First-principles data

According to r2SCAN with HSE06 band edges, B replacing O in rhombohedral LaAlO3 (No. 167) (under the most favourable growth conditions for the dopant, Δμ_B = -0.6 eV and Δμ_O = -5.63 eV relative to the elemental phases) (remark: not checked against measurements) has a formation energy E_f of the defect with charge -2 for a Fermi level at the top of the valence band of 13.28 eV and a formation energy E_f of the defect with charge -3 for a Fermi level at the top of the valence band of 18.10 eV.

According to r2SCAN+rVV10 with HSE06 band edges, W at an interstitial site in rhombohedral Bi3SbTe6 (No. 166) (ordered phase of the alloy, optimal growth conditions for incorporation, W chemical potential 0 eV relative to its elemental reference) (remark: a lower state may be missing; not checked against measurements) has a formation energy E_f of the defect with charge 0 for a Fermi level at the top of the valence band of 3.38 eV, a formation energy E_f of the defect with charge -4 for a Fermi level at the top of the valence band of 6.50 eV and a defect formation energy at mid-gap of 2.90 eV.

According to r2SCAN with HSE06 band edges, Mn replacing Si in zircon (ZrSiO4) (under the most favourable growth conditions for the dopant, Δμ_Mn = -4 eV and Δμ_Si = -7.11 eV relative to the elemental phases) (remark: a lower state may be missing; not checked against measurements) has a formation energy E_f of the defect with charge +3 for a Fermi level at the top of the valence band of -1.67 eV.

At the r2SCAN with HSE06 band edges level, Sb on Zn's site in MgZn7Se8 (F-43m) (an ordered alloy, on the 4b site with 4 Se neighbours at a mean 2.47 Å, in the growth that favours it most, with chemical potentials relative to the elements of 0 eV for Sb and -1.21 eV for Zn) (remark: not checked against measurements) shows a formation energy E_f of the defect with charge +2 for a Fermi level at the top of the valence band of -0.17 eV, a formation energy E_f of the defect with charge +1 for a Fermi level at the top of the valence band of 0.19 eV, a formation energy E_f of the defect with charge 0 for a Fermi level at the top of the valence band of 2.13 eV, a formation energy E_f of the defect with charge -1 for a Fermi level at the top of the valence band of 4.54 eV and a defect formation energy at mid-gap of 1.44 eV.

At the HSE06 hybrid DFT level, K replacing Zn in zinc-blende ZnTe (Δμi = 0 for all elements, relative to the elemental phases) (remark: not converged with the cell's size; not checked against measurements) shows a formation energy E_f of the defect with charge +1 for a Fermi level at the top of the valence band of 1.50 eV.

According to r2SCAN+rVV10 with HSE06 band edges, interstitial Si in Ge4Se3S (P-1) (an ordered alloy, in the growth that favours it most, with chemical potentials relative to the elements of -1.06 eV for Si) (remark: a lower state may be missing; not checked against measurements) has a formation energy E_f of the defect with charge +4 for a Fermi level at the top of the valence band of 1.65 eV, a formation energy E_f of the defect with charge +2 for a Fermi level at the top of the valence band of 1.79 eV, a formation energy E_f of the defect with charge +1 for a Fermi level at the top of the valence band of 2.54 eV, a formation energy E_f of the defect with charge 0 for a Fermi level at the top of the valence band of 3.02 eV, a formation energy E_f of the defect with charge -1 for a Fermi level at the top of the valence band of 3.74 eV and a formation energy E_f of the defect with charge -2 for a Fermi level at the top of the valence band of 4.37 eV.

At the r2SCAN+rVV10 with HSE06 band edges level, Ge replacing Mo in α-MoTe2 (under the most favourable growth conditions for the dopant, Δμ_Ge = -0.13 eV and Δμ_Mo = -0.92 eV relative to the elemental phases) (remark: not checked against measurements) shows a formation energy E_f of the defect with charge +2 for a Fermi level at the top of the valence band of 1.83 eV, a formation energy E_f of the defect with charge +1 for a Fermi level at the top of the valence band of 1.99 eV, a formation energy E_f of the defect with charge -1 for a Fermi level at the top of the valence band of 2.97 eV and a formation energy E_f of the defect with charge -2 for a Fermi level at the top of the valence band of 4.04 eV.

At the r2SCAN with HSE06 band edges level, interstitial Ag in luzonite Ga3AlAs4 (P-43m) (an ordered alloy, in the growth that favours it most, with chemical potentials relative to the elements of 0 eV for Ag) (remark: a lower state may be missing; the guest may have taken a host atom's site; not checked against measurements) shows a formation energy E_f of the defect with charge -1 for a Fermi level at the top of the valence band of 4.21 eV.

At the r2SCAN with HSE06 band edges level, K replacing Nb in ferroelectric LiNbO3 (under the most favourable growth conditions for the dopant, Δμ_K = -2.87 eV and Δμ_Nb = -7.72 eV relative to the elemental phases) (remark: not converged with the cell's size; not checked against measurements) shows a formation energy E_f of the defect with charge -2 for a Fermi level at the top of the valence band of 10.99 eV, a formation energy E_f of the defect with charge -3 for a Fermi level at the top of the valence band of 13.43 eV, a formation energy E_f of the defect with charge -4 for a Fermi level at the top of the valence band of 15.37 eV and a defect formation energy at mid-gap of 5.31 eV.

At the HSE06 hybrid DFT level, Si on P's site in Ga3AlP4 (P-43m) (an ordered alloy, with the pure elements as reservoirs) (remark: not converged with the cell's size; not checked against measurements) shows a formation energy E_f of the defect with charge 0 for a Fermi level at the top of the valence band of 2.70 eV.

According to r2SCAN with HSE06 band edges, Nb replacing Pb in orthorhombic PbZrO3 (Wyckoff site 4h, coordinated by 8 O at an average distance of 2.73 Å, under the growth conditions most favorable for the defect, Δμ_Nb = -4.46 eV and Δμ_Pb = 0 eV relative to the elements) (remark: an unsure finite-size correction; not checked against measurements) has a formation energy E_f of the defect with charge -5 for a Fermi level at the top of the valence band of 22.87 eV.

At the r2SCAN with HSE06 band edges level, Pd on Zr's site in HfZrO4 (P-1) (an ordered alloy, in the growth that favours it most, with chemical potentials relative to the elements of -0.08 eV for Pd and -9.04 eV for Zr) (remark: not checked against measurements) shows a formation energy E_f of the defect with charge 0 for a Fermi level at the top of the valence band of 2.06 eV, a formation energy E_f of the defect with charge -1 for a Fermi level at the top of the valence band of 4.52 eV, a formation energy E_f of the defect with charge -2 for a Fermi level at the top of the valence band of 7.05 eV, a formation energy E_f of the defect with charge -3 for a Fermi level at the top of the valence band of 11.35 eV and a defect formation energy at mid-gap of 1.67 eV.

According to r2SCAN+rVV10 with HSE06 band edges + a hydrogenic model with r2SCAN's band mass, Sb replacing Se in rock-salt PbSe (No. 225) (under the most favourable growth conditions for the dopant, Δμ_Sb = 0 eV and Δμ_Se = -1.26 eV relative to the elemental phases) (remark: not checked against measurements) has a formation energy E_f of the defect with charge 0 for a Fermi level at the top of the valence band of 0.81 eV.

According to HSE06 hybrid DFT, Br replacing O in LiNbO3-type LiTaO3 (Δμi = 0 for all elements, relative to the elemental phases) (remark: an unsure finite-size correction; not checked against measurements) has a formation energy E_f of the defect with charge +5 for a Fermi level at the top of the valence band of -4.41 eV.

According to r2SCAN+rVV10 with HSE06 band edges, interstitial K in rhombohedral Bi2Se3 (R-3m) (in the growth that favours it most, with chemical potentials relative to the elements of -2.29 eV for K) (remark: a lower state may be missing; not converged with the cell's size; not checked against measurements) has a formation energy E_f of the defect with charge +1 for a Fermi level at the top of the valence band of 0.68 eV and a defect formation energy at mid-gap of 1.08 eV.

According to r2SCAN with HSE06 band edges, P replacing O in orthorhombic ordered Mg0.5Zn0.5O (No. 26) (chemically ordered alloy, host site 2a with 2 Mg/2 Zn coordination, d_avg = 1.98 Å, in the growth limit that most favors the defect, μ_P = -1.41 eV and μ_O = -3.28 eV vs. the elements) (remark: the host itself is unstable; the chemical potentials are unsure; an unsure finite-size correction; not checked against measurements) has a formation energy E_f of the defect with charge +6 for a Fermi level at the top of the valence band of -4.29 eV, a formation energy E_f of the defect with charge +5 for a Fermi level at the top of the valence band of -4.62 eV, a formation energy E_f of the defect with charge +4 for a Fermi level at the top of the valence band of -2.43 eV and a formation energy E_f of the defect with charge +3 for a Fermi level at the top of the valence band of -1.10 eV.

According to r2SCAN with HSE06 band edges, Ru replacing Zn in cubic ordered ZnSe0.25S0.75 (No. 215) (atomically ordered alloy, growth limit most favourable to defect formation, ruthenium and zinc chemical potentials of 0 and -0.91 eV, respectively, measured from the elements) (remark: an unsure finite-size correction; not checked against measurements) has a formation energy E_f of the defect with charge +3 for a Fermi level at the top of the valence band of 1.18 eV.

According to r2SCAN+rVV10 with HSE06 band edges + a hydrogenic model with r2SCAN's band mass, P replacing Pb in galena (PbS) (under the most favourable growth conditions for the dopant, Δμ_P = 0 eV and Δμ_Pb = -0.63 eV relative to the elemental phases) (remark: not checked against measurements) has a formation energy E_f of the defect with charge 0 for a Fermi level at the top of the valence band of 1.68 eV.

According to HSE06 hybrid DFT, Br replacing O in B-Nb2O5 (at the 4e position coordinated by 2 Nb atoms, mean bond length 1.93 Å, using elemental reservoirs) (remark: an unsure finite-size correction; not checked against measurements) has a formation energy E_f of the defect with charge +7 for a Fermi level at the top of the valence band of -7.19 eV.

At the r2SCAN with HSE06 band edges level, Ar at an interstitial site in rutile GeO2 (No. 136) (best-case growth conditions for incorporation, μ_Ar = 0 eV with the elemental standard state as zero) (remark: a lower state may be missing; not checked against measurements) shows a formation energy E_f of the defect with charge +1 for a Fermi level at the top of the valence band of 9.78 eV and a formation energy E_f of the defect with charge 0 for a Fermi level at the top of the valence band of 11.35 eV.

According to HSE06 hybrid DFT, Fe on Zr's site in Pb2ZrTiO6 (R3m) (with the pure elements as reservoirs) (remark: a hybrid suits this metal reservoir poorly; not checked against measurements) has a formation energy E_f of the defect with charge -4 for a Fermi level at the top of the valence band of 16.73 eV.

At the r2SCAN+rVV10 with HSE06 band edges level, Ba on Ga's site in GaAlSb2 (P-4m2) (an ordered alloy, in the growth that favours it most, with chemical potentials relative to the elements of -2.47 eV for Ba and -0.3 eV for Ga) (remark: not converged with the cell's size; not checked against measurements) shows a formation energy E_f of the defect with charge 0 for a Fermi level at the top of the valence band of 3.15 eV, a formation energy E_f of the defect with charge -1 for a Fermi level at the top of the valence band of 3.36 eV and a defect formation energy at mid-gap of 2.81 eV.

At the r2SCAN with HSE06 band edges level, Sb replacing Se in cubic ordered Mg0.25Zn0.75Se (No. 215) (atomically ordered alloy, growth limit most favourable to defect formation, antimony and selenium chemical potentials of -0.15 and -1.7 eV, respectively, measured from the elements) (remark: a lower state may be missing; an unsure finite-size correction; not checked against measurements) shows a formation energy E_f of the defect with charge +5 for a Fermi level at the top of the valence band of 0.96 eV.

At the HSE06 hybrid DFT level, interstitial Mo in monoclinic ZrO2 (P21/c) (with the pure elements as reservoirs) (remark: a lower state may be missing; a hybrid suits this metal reservoir poorly; not checked against measurements) shows a formation energy E_f of the defect with charge -1 for a Fermi level at the top of the valence band of 10.26 eV and a formation energy E_f of the defect with charge -2 for a Fermi level at the top of the valence band of 15.34 eV.